{"formula": "gas-phase ligand exchange Cu(iPr-amd) + SiH2Cl2 → CuCl + SiH2ClN(C(CH3)(NCH(CH3)2))(CH(CH3)2)", "case": "iPr-amd: N,N'-diisopropylacetamidinate", "xc": "ωB97M-V//ωB97X-D3(BJ)", "remark": "not checked against measurements", "Gibbs energy of reaction at 400 °C and 1 bar [kJ/mol]": -40.3}